wurtzite GaN, V_N-Ge_Ga associate, charge +1, spin 1/2, about C3v symmetry, nucleus: N with 4 Ga at 1.94 to 1.96 Å, 4.56 Å from the atom with the most spin, mean of 6 alike by PBEsol on HSE06 geometries => a_iso(¹⁴N) 1.24 MHz, ¹⁴N anisotropic hyperfine constant b (A∥ = a + 2b) 0.23 MHz, CQ(¹⁴N) -0.06 MHz, spin density integrated over the atom's Voronoi cell 0.005 electrons
w-AlN, Re_Al center, charge +3, spin 1/2, about Cs symmetry, nucleus: N with 1 Re at 1.88 Å and 3 Al at 1.99 to 2.01 Å, 1.88 Å from the atom with the most spin by r2SCAN on HSE06 geometries (remark: in a test radical the isotropic part was over 25% off the all-electron value) => a_iso(¹⁴N) 2.61 MHz, ¹⁴N anisotropic hyperfine constant b (A∥ = a + 2b) 4.63 MHz
hexagonal BN, Si_B-Be_B associate, at the measured lattice, charge +1, spin 1/2, about C1 symmetry, nucleus: N with 3 B at 1.42 to 1.45 Å, 2.45 Å from the atom with the most spin by HSE06 => a_iso(¹⁴N) 1.90 MHz, ¹⁴N anisotropic hyperfine constant b (A∥ = a + 2b) 2.66 MHz, CQ(¹⁴N) -0.52 MHz, EFG asymmetry (Vxx − Vyy)/Vzz 0.77, spin density integrated over the atom's Voronoi cell 0.051 electrons, local s-channel spin population (PAW-sphere projection) 0.001 electrons
beta-Si3N4 (P63/m), Hg on Si's site, charge -1, spin 1/2, about Cs symmetry, nucleus: N with 3 Si at 1.73 to 1.74 Å, 2.58 Å from the atom with the most spin by DD-PBE0 on HSE06 geometries => a_iso(¹⁴N) 9.52 MHz, ¹⁴N anisotropic hyperfine constant b (A∥ = a + 2b) 4.32 MHz, CQ(¹⁴N) -1.90 MHz, spin density integrated over the atom's Voronoi cell 0.077 electrons